Ge5SiP6 (space group Cm, monoclinic) (+2.4% [100] uniaxial strain) was studied in LDA (remark: doubtful: the gap is so narrow that the bands may be inverted), where its directionally averaged hole effective mass (harmonic mean) equals 0.315 mₑ.